Boltzmann equation in the hybrid HSE06 gives AgMn4O8 (Cm) (temperature: 300) (remark: without scattering by spins, k-mesh untested) an average κL at 300 K (HSE06, BTE) of 13.99 W m-1 K-1, a smallest eigenvalue of the HSE06 κl tensor at 300 K of 4.27 W m-1 K-1 and a lattice thermal conductivity anisotropy κ_max/κ_min at 300 K (HSE06) of 7.3.